Calculated properties

Calculations on the (107) surface of Ta2Nb3 (space group I4/mmm) with r2SCAN yield a surface energy of 2.4 J/m².
Calculations on the Cu$_{4}$Ag(110) surface (space group No. 87) with r2SCAN yield a surface energy of 1.5 J/m².
Calculations on the Zr$_{3}$AlC$_{4}$(100) surface (space group No. 221) with r2SCAN yield a surface energy of 1.4 J/m².
Calculations on the ordered Mg$_{0.25}$Cd$_{0.75}$S(210) surface (space group No. 31) with r2SCAN+rVV10 yield a surface energy of 0.6 J/m².
With r2SCAN+rVV10, we obtain for the (10-1) surface of LiSiF5 (space group C2/c) a surface energy of 0.3 J/m².
Calculations on the CaPdPb(100) surface (space group No. 62) with r2SCAN+rVV10 yield a surface energy of 1.1 J/m².
With r2SCAN, we obtain for the Sc$_{2}$Co$_{5}$GaB$_{2}$(110) surface (space group No. 127) a surface energy of 2.4 J/m².
With r2SCAN, we obtain for the Ti$_{6}$Ga$_{2}$O(10-10) surface (space group No. 164) a surface energy of 2.0 J/m².
With r2SCAN, we obtain for the (211) surface of Mn3Fe13 (space group Amm2) a surface energy of 2.4 J/m².
With r2SCAN, we obtain for the LaPd$_{5}$P$_{2}$(110) surface (space group No. 71) a surface energy of 1.1 J/m².
Calculations on the Gd$_{24}$YGa$_{7}$O$_{48}$(021) surface (space group No. 8) with r2SCAN yield a surface energy of 1.0 J/m².
Calculations on the (021) surface of Pb16Zn4Ti4Nb7SbO48 (space group Cm) with r2SCAN (remark: perhaps lowered by a distortion) yield a surface energy of 0.9 J/m².